With rev-vdW-DF2, we obtain for subsurface interstitial H under the Ir(111) surface (1.7 H atoms/nm², most stable site 2.15 to 4.3 Å deep) a height of H above the clean surface's top atoms of -3.50 Å, a distance from H to the nearest Ir of 1.86 Å and a Bader charge of H of -0.01 e.

Calculations on H/Cu(110) (1.8 H/nm², most stable site) with rev-vdW-DF2 yield a height of H above the clean surface's top atoms of 0.58 Å, a distance from H to the nearest Cu of 1.71 Å and a Bader charge of H of -0.25 e.